| Crystal | Method | Minimum adsorbate–surface C–Ir distance [Å] | Maximum C-C bond length within the adsorbate [Å] | Intra-adsorbate C–H bond length [Å] |
|---|---|---|---|---|
| CH₃C(C)CH on the (111) surface of iridium | rev-vdW-DF2 | 1.98 | 1.50 | 1.10 |